{"compound": "a single Cu adatom at an A step (with a square microfacet), with W in every second site of its edge, of Cu(111)", "method": "transition-state theory on r2SCAN+rVV10 with PBEsol's prefactor", "remark": "this method missed its lab check on barriers; the slab's magnetism may be an artefact; the added element's arrangement is assumed; the prefactor is assumed, and may be tenfold off; only a scale, as the barrier is under 3 kT", "per-path rate constant for interlayer exchange down the step at 400 °C [s⁻¹]": 1.8e+11}
{"compound": "isolated Rh adatom at an Ni-alloyed B-type step edge on Rh(111) (Ni in alternate edge sites)", "method": "transition-state theory on r2SCAN+rVV10 with PBEsol's prefactor", "remark": "this method missed its lab check on barriers; functionals disagree on its spin; the slab's magnetism may be an artefact; the added element's arrangement is assumed; the prefactor is assumed, and may be tenfold off; only a scale, as the barrier is under 3 kT", "per-path rate constant for interlayer exchange down the step at 250 °C [s⁻¹]": 2.6e+11, "per-path rate constant for interlayer exchange down the step at 400 °C [s⁻¹]": 4.2e+11}
{"compound": "isolated Cu adatom at the B-type step (triangular microfacet) on Pt(111)", "method": "transition-state theory on PBEsol", "remark": "the same calculation in r2SCAN+rVV10 missed its lab check on barriers; the prefactor is assumed, and may be tenfold off", "per-path rate constant for interlayer exchange down the step at 25 °C [s⁻¹]": 0.0076, "per-path rate constant for interlayer exchange down the step at 100 °C [s⁻¹]": 6.3, "per-path rate constant for interlayer exchange down the step at 250 °C [s⁻¹]": 13000, "per-path rate constant for interlayer exchange down the step at 400 °C [s⁻¹]": 920000}
{"compound": "single Co adatom at a B-type step on Co(0001)", "method": "transition-state theory on r2SCAN+rVV10 with RPBE's prefactor", "remark": "this method missed its lab check on barriers; the prefactor is assumed, and may be tenfold off; only a scale, as the barrier is under 3 kT", "per-path rate constant for interlayer exchange down the step at 250 °C [s⁻¹]": 1.5e+11, "per-path rate constant for interlayer exchange down the step at 400 °C [s⁻¹]": 2.8e+11}
{"compound": "Rh monomer at a close-packed step on Mo(110)", "method": "transition-state theory on PBEsol with r2SCAN+rVV10's prefactor", "remark": "the same calculation in r2SCAN+rVV10 missed its lab check on barriers; the prefactor is assumed, and may be tenfold off", "per-path rate constant for interlayer exchange down the step at 25 °C [s⁻¹]": 0.00012, "per-path rate constant for interlayer exchange down the step at 100 °C [s⁻¹]": 0.21, "per-path rate constant for interlayer exchange down the step at 250 °C [s⁻¹]": 1100, "per-path rate constant for interlayer exchange down the step at 400 °C [s⁻¹]": 120000}
{"compound": "a single Al adatom at an A step (with a square microfacet), with Si in every second site of its edge, of Al(111)", "method": "transition-state theory on r2SCAN+rVV10", "remark": "this method missed its lab check on barriers; the adatom is metastable, as it's lower once it enters or rearranges the surface; the added element's arrangement is assumed; the prefactor is assumed, and may be tenfold off; only a scale, as the barrier is under 3 kT", "per-path rate constant for interlayer exchange down the step at 25 °C [s⁻¹]": 3.2e+12, "per-path rate constant for interlayer exchange down the step at 100 °C [s⁻¹]": 3.2e+12, "per-path rate constant for interlayer exchange down the step at 250 °C [s⁻¹]": 3.2e+12, "per-path rate constant for interlayer exchange down the step at 400 °C [s⁻¹]": 3.3e+12}
{"compound": "lone Ru adatom at an A step (square microfacet) of Ru(0001), with Ag at every third step-edge site", "method": "transition-state theory on r2SCAN+rVV10 with PBEsol's prefactor", "remark": "this method missed its lab check on barriers; the adatom is metastable, as it's lower once it enters or rearranges the surface; the program warned about an electronic state; the slab's magnetism may be an artefact; the added element's arrangement is assumed; the prefactor is assumed, and may be tenfold off", "per-path rate constant for interlayer exchange down the step at 25 °C [s⁻¹]": 730000, "per-path rate constant for interlayer exchange down the step at 100 °C [s⁻¹]": 1.6e+07, "per-path rate constant for interlayer exchange down the step at 250 °C [s⁻¹]": 5.3e+08, "per-path rate constant for interlayer exchange down the step at 400 °C [s⁻¹]": 3.7e+09}
{"compound": "isolated Ir adatom at an Sb-alloyed B-type step edge on Ir(111) (Sb in alternate edge sites)", "method": "transition-state theory on r2SCAN+rVV10", "remark": "this method missed its lab check on barriers; the search for paths was incomplete; the adatom is metastable, as it's lower once it enters or rearranges the surface; a saddle lies slightly off the traced path; the added element's arrangement is assumed; the prefactor is assumed, and may be tenfold off", "per-path rate constant for interlayer exchange down the step at 25 °C [s⁻¹]": 11000, "per-path rate constant for interlayer exchange down the step at 100 °C [s⁻¹]": 510000, "per-path rate constant for interlayer exchange down the step at 250 °C [s⁻¹]": 4.1e+07, "per-path rate constant for interlayer exchange down the step at 400 °C [s⁻¹]": 4.6e+08}